| Crystal | System | Theory | Remark | Shortest bond from adsorbate Si to surface Ta [angstrom] |
|---|---|---|---|---|
| SiH2Cl2 on the clean Ta-terminated (0001) surface of θ-TaN | intact molecule, surface coverage 1.12 nm^-2 | rev-vdW-DF2 | the surface is metastable, as it has a lower form; at best metastable, as a reacted form is lower in r2SCAN+rVV10 | 2.54 |
| SiH3(NMe2) adsorbed on bare Ta(110) | coverage 0.81 per nm², intact | rev-vdW-DF2 | at best metastable, as a reacted form is lower in r2SCAN+rVV10 | 2.64 |